First-principles data

According to HSE06, potassium disilicate in No. 66 has a calculated least direct gap of 6.05 eV.

According to r2SCAN, Ba2La2Cu4O9 in Amm2 has a net moment of 0.00 μB per atom.

Experimentally, TlI (Cmcm) has a band gap of 2.79 eV. At the HSE06 level, thallium iodide in No. 194 shows a calculated band gap of 2.21 eV.

According to r2SCAN+rVV10, K$_2$MnPt$_3$Se$_6$ in No. 166 has a net moment of 0.00 μB per atom.

At the r2SCAN level, Li$_4$AgSbS$_4$ in No. 11 shows a volume of 19.2 Å³ per atom.

At the HSE06 level, PbHgF$_3$ in No. 164 shows a calculated band gap of 3.49 eV.

At the r2SCAN level, Y$_2$FeRh$_3$ in No. 194 shows an energy of formation of -0.65 eV per atom.

According to r2SCAN, LiCrSe$_2$ in No. 62 has a density of 4.97 g/cm³ and a cohesive energy of 3.61 eV/atom.

According to AFQMC on the volume (against r2SCAN), NaBa2IO6 in Fm-3m has a correction by AFQMC to the volume of -1.4 %.

At the r2SCAN level, europium fluorobromide in No. 62 shows a volume of 22.7 Å³ per atom.

At the r2SCAN level, YPdZn2 in Pmmn shows a density of 7.30 g/cm³, an energy above competing phases of 49 meV/atom, a cohesive energy of 3.38 eV/atom and a states at Fermi level of 0.47 per eV per atom.

At the DD-r2SCANH level, potassium disulfide in No. 189 shows an excess of the least direct gap over the band gap by DD-r2SCANH of 0.41 eV.